DFT (PBE) predicts that Fe₄Co₈ZnGe₃ (space group R-3m, #166) has a net magnetic moment of 1.35 μB per atom.
DFT (PBEsol) predicts that Pt₃PdFe₃ (space group R3, #146) has a net magnetic moment of 1.46 μB per atom.
HSE06 hybrid DFT gives a free-standing 2D crystal of MnBr₂ (at the lattice parameters of MnCl₂) a net magnetic moment of 1.67 μB per atom.
r2SCAN meta-GGA gives MnFeCr4O8 (space group Imm2) a net magnetic moment of 0.07 μB per atom.